Simulation summary

RPBE on r2SCAN geometries run on ZrC (zirconium monocarbide) in #225, Co in solid solution, rich limits set by the pure elements or spontaneous vacancies, ignoring other compounds (remark: not checked against measurements) finished: equilibrium activation energy of diffusion as an interstitial, from its most stable site (Zr-rich) = 2.23 eV, equilibrium activation energy of diffusion as an interstitial, from its most stable site (C-rich) = 2.09 eV
r2SCAN run on VN (vanadium mononitride) in #187, Na in solid solution, rich limits set by the pure elements or spontaneous vacancies, ignoring other compounds (remark: not checked against measurements; a structure wasn't relaxed in its final electronic state; this route is in doubt) finished: equilibrium activation energy of diffusion as an interstitial, from its most stable site (V-rich) = 6.93 eV, equilibrium activation energy of diffusion as an interstitial, from its most stable site (N-rich) = 9.64 eV
RPBE on r2SCAN geometries run on HfB2 (hafnium diboride) in #191, Ag in solid solution, rich limits set by the pure elements or spontaneous vacancies, ignoring other compounds (remark: not checked against measurements; may not be converged with the cell's size; this route is in doubt) finished: equilibrium activation energy of diffusion as an interstitial, from its most stable site (Hf-rich) = 9.95 eV, equilibrium activation energy of diffusion as an interstitial, from its most stable site (B-rich) = 11.57 eV
r2SCAN run on NiSi2 (nickel disilicide) in #225, Cu in solid solution, rich limits set by the pure elements or spontaneous vacancies, ignoring other compounds (remark: not checked against measurements) finished: equilibrium activation energy of diffusion as an interstitial, from its most stable site (Ni-rich) = 4.64 eV, equilibrium activation energy of diffusion as an interstitial, from its most stable site (Si-rich) = 4.47 eV
r2SCAN run on W2C in P-31m, dissolved Os, rich limits set by the pure elements or spontaneous vacancies, ignoring other compounds (remark: not checked against measurements) finished: equilibrium activation energy of diffusion as an interstitial, from its most stable site (W-rich) = 5.50 eV, equilibrium activation energy of diffusion as an interstitial, from its most stable site (C-rich) = 5.54 eV
r2SCAN run on TiC (titanium monocarbide) in #225, Sb in solid solution, rich limits set by the pure elements or spontaneous vacancies, ignoring other compounds (remark: not checked against measurements) finished: equilibrium activation energy of diffusion as an interstitial, from its most stable site (Ti-rich) = 8.61 eV, equilibrium activation energy of diffusion as an interstitial, from its most stable site (C-rich) = 9.41 eV